First-principles data

hydroxylated monoclinic HfO2(-111), with 2.3 terminal OH and 2.3 bridging OH per nm², C atom (bonded to H, 2 C and Hf; one of 10 alike) of intact adsorbed HfCp2Cl2, coverage 0.76 per nm²
functional: HSE06 ΔSCF on r²SCAN+rVV10 geometries
remark: not checked against measurements
core-level C 1s binding-energy shift (relative to C bonded to H, 2 C and Hf in gaseous HfCp2Cl2): -0.91 eV

hydroxylated α-Al2O3(0001), with 15.3 bridging OH per nm², C atom (bonded to 3 H and N; one of 3 alike) of intact adsorbed AlH3(NMe3), coverage 0.73 per nm²
functional: HSE06 ΔSCF on r²SCAN+rVV10 geometries
remark: not checked against measurements
core-level C 1s binding-energy shift (relative to C bonded to 3 H and N in gaseous AlH3(NMe3)): -1.26 eV

α-cristobalite SiO<sub>2</sub>(101) surface with 4.9 single silanol groups per nm², C atom (in C4H9O2Sb; bonded to 2 H, O and C) of the adsorbed product of the step O-Sb(OEt)2* + H → O-Sb(OEt)(OCHMe)* + H2 (earlier: Sb(OEt)3 binds at O-H and loses OEt as EtOH), coverage 0.61 per nm²
functional: HSE06 ΔSCF on r²SCAN+rVV10 geometries
remark: not checked against measurements; the product may have lower forms; less sure, as electrons probably drifted into a level that the hole pulls down
core-level C 1s binding-energy shift (relative to C bonded to 2 H, O and C in gaseous Sb(OEt)3): 0.21 eV

hydroxylated wurtzite ZnO(0001) (5.6 bridging OH/nm²), C atom (in C4H12InN2; bonded to 3 H and N; C-N 1.44 Å; one of 2 alike) of the adsorbed product of the step O-H* + In(NMe2)3 → O-In(NMe2)2* + HNMe2, coverage 0.92 per nm²
functional: HSE06 ΔSCF on r²SCAN+rVV10 geometries
remark: not checked against measurements; the slab has an unscreened polarization field; the product may have lower forms
core-level C 1s binding-energy shift (relative to C bonded to 3 H and N in gaseous In(NMe2)3): -2.56 eV

bare 4H-SiC(11-20), C atom (bonded to 3 H and C) of intact adsorbed EtSH, coverage 0.93 per nm²
functional: PBEsol ΔSCF on r²SCAN+rVV10 geometries
remark: not checked against measurements; at best metastable, as a reacted form is lower
C 1s core-level shift (CLS) with respect to carbon bonded to 3 H and one C in the free ethanethiol molecule: -0.31 eV

β-Si<sub>3</sub>N<sub>4</sub> (0001) with surface densities of 6.0 nm⁻² for NH<sub>2</sub> and 6.0 nm⁻² for NH, C atom (in C3H12HfN3; bonded to 3 H and N) of the adsorbed product of the step N-Hf(NH2)(NEtMe)2* + NH3 → N-Hf(NH2)2(NEtMe)* + HNEtMe (earlier: Hf(NEtMe)4 binds at N-H and loses NEtMe as HNEtMe, then NH3 replaces the grafted group's NEtMe with NH2, releasing HNEtMe), coverage 0.67 per nm²
functional: r²SCAN ΔSCF on r²SCAN+rVV10 geometries
remark: not checked against measurements; the product may have lower forms
C 1s CLS referenced to C bonded to 3 H and N in free Hf(NMeEt)4, average of 4 like atoms: -1.32 eV
C 1s ΔE<sub>i</sub>, initial-state part, relative to C bonded to 3 H and N in gaseous Hf(NEtMe)4, averaged over 4 such atoms: -0.62 eV
final-state (screening) contribution to the C 1s core-level shift relative to C bonded to 3 H and N in gaseous Hf(NEtMe)4, a mean over 4 such atoms: -0.70 eV

ZrO<sub>2</sub>(-111) (monoclinic, clean surface), C atom (in CH3O; bonded to 3 H and O) of reacted SiMe3(OMe) (split into C3H9Si (on O) and CH3O (on Zr)), coverage 0.75 per nm²
functional: PBEsol ΔSCF on r²SCAN+rVV10 geometries
remark: not checked against measurements; other products may be lower
core-level C 1s binding-energy shift relative to C bonded to 3 H and O in gaseous SiMe3(OMe): -1.05 eV

silicon (100) surface in the 2×1 reconstruction with one fluorine atom bonded to each dimer atom, C atom (in C6H18N3Ti; bonded to 3 H and N; one of 6 alike) of reacted Ti(NMe2)4 (split into C6H18FN3Ti (with F from the slab, with no bond to the surface) and C2H6N (on Si)), coverage 0.85 per nm²
functional: HSE06 ΔSCF on r²SCAN+rVV10 geometries
remark: not checked against measurements; other products may be lower
carbon 1s core-level binding-energy shift relative to C bonded to 3 H and N in gaseous Ti[N(CH3)2]4, mean of 8 atoms of this kind: 0.62 eV